Pca2₁ Hf₀.₅Zr₀.₅O₂ with 3.12% Sr on cation sites, compensated by vacancies on 1.56% of O sites, film orientation (001), +1% biaxial strain, Zr₁₆Hf₁₅SrO₆₃ simulation cell, one quasi-random structure | HSE06 on r2SCAN+rVV10 geometries (remark: not checked against measurements) | theoretical energy gap (counting any defect levels) 5.1 eV